Calculated properties

At the PBEsol level, Ag1 Cu4 Ru2 (R3m) (+2.25% biaxial strain parallel to (0001)) shows a N(E) within ~0.2 eV of E_F of 0.882 states/eV per atom, an energy difference ΔE with respect to the unstrained lattice of 15.23 meV per atom and an average in-plane stress (σ_xx + σ_yy)/2 (tensile > 0) of 8.076 GPa.
At the r2SCAN+D3(BJ) level, Au1 F5 Si6 (Cmcm) shows an average volume per atom of 22.2 Å^3/atom.
At the SevenNet-l3i5 (machine-learned potential) level, Co3 Ti2 Zn1 (R-3m) (remark: without LO-TO splitting) shows a highest phonon wavenumber at q = 0 (without LO–TO splitting) of 377 cm-1.
According to PBEsol, Ag1 Al4 Cu1 Ni1 Pt1 (Pmm2) has a formation energy per atom of -0.36 eV atom⁻¹.
At the r2SCAN level, ErZrCo2 (Fm-3m) shows a N(E) within ~0.2 eV of E_F of 0.424 states/eV per atom, an average Fermi velocity of 5.267 10⁵ m/s, a spin polarisation of the electronic states near the Fermi level of 35.24 % and a max. atomic spin moment m_s of 2.685 μ_B.
According to MACE-MPA-0 (machine-learned potential), Cu1 Mn2 S4 Sn1 (I-42m) has a formation energy per atom of -0.45 eV atom⁻¹.
According to rev-vdW-DF2, Cl2 Sr2 Te1 (P-3m1) (lattice fixed to that of Ca2TeCl2) has a K_0 of 62 GPa.
At the rSCAN level, 1T-titanium disulfide (remark: doubtful: it includes the strain energy of another functional's geometry) shows a formation energy per atom of -1.52 eV atom⁻¹. Experimentally, TiS2 (P-3m1) has a formation enthalpy of -407.1 kJ/mol (hexagonal, 298 K).
At the PBEsol level, Hf1 N2 Nb3 (P4mm) (lattice fixed to that of HfW3N2) shows a K_0 of 311 GPa.
According to PET-OMAD-S (machine-learned potential), MgSnBi2 (I-42d) has a lowest optical phonon frequency at Γ (imaginary shown as negative) of 24.05 cm-1.
At the PBEsol level, Mo2As3 (C2/m) (-1% uniaxial strain along [001]) shows a N(E) within ~0.2 eV of E_F of 0.402 states/eV per atom, an energy difference ΔE with respect to the unstrained lattice of 1.028 meV per atom and an axial stress under uniaxial loading (tensile positive) of -1.853 GPa.
According to PET-OMat-S (machine-learned potential), Ga2 Ge1 Sn1 Sr3 (Imm2) has an average volume per atom of 29.9 Å^3/atom.